Calculated properties

[r²SCAN] Co2AuSn4 [R-3m]: imaginary part of the dielectric constant due to interband transitions at 3 eV = 19, imaginary part of the dielectric constant due to interband transitions at 5 eV = 8.6
[r2SCAN+rVV10] Tl2In2SnCl6 [C2/m]: mh* along b = 0.84 m_e, mh* (18° from a) = 0.98 m_e, hole effective mass at 18° from the c* axis = 12 m_e
[r2SCAN+rVV10] CsKReS4 [P21/m]: modulus of the Re atomic spin moment with SO coupling = 0.43 Bohr magnetons, net μ_spin (SOC) = 0.97 μB per formula unit
[r²SCAN] Sc4SiN2S [P-6m2]: average QTAIM charge of Sc = 1.68 e, average QTAIM charge of Si = -1.35 e, average QTAIM charge of N = -1.98 e, average QTAIM charge of S = -1.41 e
[r²SCAN] Cu4SnP10 [R3m]: ab-plane hole mass = 0.57 m_e, hole effective mass along the c axis = 0.61 m_e
[r²SCAN] CoPd6Zn5 [Immm]: Co magnetic moment = 2.03 Bohr magnetons
[r²SCAN] Bi2MgSnO6 [P21/c]: electron DOS mass mde = 1.4 m_e, 300 K effective density of conduction-band states NC = 4.1e+19 cm^-3, spacing of the two lowest CBs = 0.15 eV, hole effective mass mp* = 2.0 m_e, mdh* = 5.2 m_e, effective density of states for holes at T = 300 K = 3e+20 cm^-3
[r2SCAN+U] CaCu3Ga2Ta2O12 [Pn-3]: ΔEf = -2.3 eV/atom
[r2SCAN+rVV10] C20H32O2Si4 [P-1]: energy offset between the first and second valence bands = 0.01 eV
[r2SCAN+rVV10] MgWO4 [C2/c]: number of electrons in occupied 5d states per W atom = 3.1, centre of gravity of the occupied W 5d states with respect to the top of the valence band = -3.77 eV, number of electrons in occupied 2p states per O atom = 4.9, centre of gravity of the occupied O 2p states with respect to the top of the valence band = -2.10 eV
[r2SCAN shifted to the HSE06 gap] Cu3Sb(PO4)4 [Pm]: computed absorption threshold measured from the band-gap energy = 0.02 eV, photon energy at which the direct absorption coefficient reaches 10 μm⁻¹ = 1.39 eV, α_direct at λ = 589 nm = 16 per μm, ideal solar cell efficiency for a 0.5 μm thick absorber with direct absorption only = 33.0 %
[r2SCAN+rVV10] Fr2TaBr6 [Fm-3m]: onset of opposite-spin states below the top of the valence band = 2.30 eV, absolute difference between majority- and minority-spin CBM energies = 0.41 eV